Calculated properties

LAK on r2SCAN geometries predicts that a Ga atom (bonded to 5 O; 3.77 Å from the defect) at interstitial H (charge -1; as H on metal; nearest metals Ga at 1.5 Å, Ga at 2.0 Å, Ga at 3.2 Å, Zn at 3.3 Å and Ga at 3.6 Å) in gallium zinc oxide (amorphous, 5 Ga per 1 Zn) (remark: such values missed their lab check; a learned potential made the glass; usually not the lowest form at this charge; includes a lasting rearrangement of the glass; the sign means little, as η is near 1) has a C_Q(⁷¹Ga) of 12.2 MHz.
r2SCAN+rVV10 predicts that the reaction O-H* + HfCp(NMe2)3 → O-Hf(C5H5)(NMe2)2* + HNMe2 (HfCp(NMe2)3 = (cyclopentadienyl)tris(dimethylamido)hafnium) at a full inhibitor layer of butyl(dimethylamino)dimethylsilane (bound by SiMe2(nBu)(NMe2) + H* → SiC6H15* + C2H7N; 2.1 per nm²) on amorphous SiO2 with 4.1 OH per nm² (1.45 nm² cell) (remark: not checked against measurements; an unconfirmed saddle; one patch of a glass that a learned potential made; the slab has a lower form) has a saddle-point energy relative to the isolated reactants of 0.21 eV, an activation energy from the adsorbed state of 0.97 eV and a ΔETS = ETS(with inhibitor) − ETS(without inhibitor), best site on each surface of 1.80 eV.
HSE06 predicts that O vacancy with 2 added H atoms near the amorphous Al2O3/amorphous InGa3Zn2O8 interface (4.9 Å from interface 1 on the amorphous InGa3Zn2O8 side) (remark: one site in one model; the passivant doesn't stay bonded at the defect) has a net spin magnetic moment in charge state +4 of 0.00 μB.
HSE06-D3(BJ)//r2SCAN+rVV10 predicts that a neutral In atom on Ga's site in GaN (10-10) (clean surface, in-plane strain −3.0%) (1.24 nm² supercell) (remark: r2SCAN+rVV10 missed its lab check) has a surface segregation energy from the 6th atomic layer, negative if favorable of -0.37 eV, an E_seg(6→2), negative = favourable of 0.05 eV, a segregation energy, 6th atomic layer → 3rd atomic layer (negative = favourable) of -0.10 eV and a ΔE_seg (L6 → L4), <0 favourable of -0.01 eV.